Simulation summary

Compound, Symmetry, Case, expt., Theory, Remark, Result
cubic TiCr3N4, Pm-3m, -, -, DFT (PBEsol), not the ground state, highest spin magnetic moment among all atomic sites 2.318 μ_B; aggregate shear-wave velocity VS 5.065 km/s; Debye temperature derived from elastic moduli 813.1 K
orthorhombic iron(III) tantalate, Cmm2, -, "FeTaO4 (P42/mnm): ordered moment = 2.96 μB (for Fe, 77 K)", DFT (LDA), not the ground state, highest spin magnetic moment among all atomic sites 3.844 μ_B
monoclinic GdGa3O6, Cm, "+3.6% biaxial strain in the (001) plane, other dimensions held", -, DFT (PBE), -, highest spin magnetic moment among all atomic sites 6.767 μ_B; energy relative to the unstrained structure 26.41 meV per atom; average of the two in-plane principal stresses (tension taken as positive) 8.851 GPa
HfTiTa2O8, C222, -, -, hybrid DFT (HSE06), -, highest spin magnetic moment among all atomic sites 0.707 μ_B
monoclinic BiFeTa2O8, Cm, -1% uniaxial strain along [010], -, PBE+U, -, highest spin magnetic moment among all atomic sites 4.224 μ_B
orthorhombic K2NiC2O6, Fdd2, -, -, PBE+U, -, highest spin magnetic moment among all atomic sites 1.780 μ_B
monoclinic Li5Ni2Mn5O12, C2, -, -, PBE+U, -, highest spin magnetic moment among all atomic sites 4.470 μ_B
LiFeNbO4, Imma, -, -, vdW-DF-C09, -, highest spin magnetic moment among all atomic sites 3.583 μ_B